With r2SCAN+rVV10//rev-vdW-DF2, we obtain for CH$_3$CH$_2$I* → CH$_2$CH$_2$I* + H* on Ir(111) already carrying 2.9 × 10¹⁴ CH$_2$CHCH$_2$/cm² (cell cross-section 1.03 nm^2) (remark: the same calculation in rev-vdW-DF2 missed its lab check on clean surfaces' barriers; the layer rearranges into a higher form than its reference, and a lower one may exist; any barrier to entering the layer is left out; further bonds break past the saddle) a transition-state energy referenced to the vapor-phase reactant of -0.62 eV. With r2SCAN+rVV10//rev-vdW-DF2, we obtain for the reaction Ru(cymene)(tmm)* → Ru(cyclo[C(C(CH3)2)CHCHC(CH3)CHCH])(tmm)* + H* on Ru(0001) precovered with 10.1 H per nm² (1.59 nm² cell, cymene: p-cymene, tmm: trimethylenemethane) (remark: the same calculation in rev-vdW-DF2 missed its lab check on clean surfaces' barriers; the search may have missed a lower arrangement of the layer; any barrier to entering the layer is left out) a transition-state energy referenced to the vapor-phase reactant of -1.64 eV.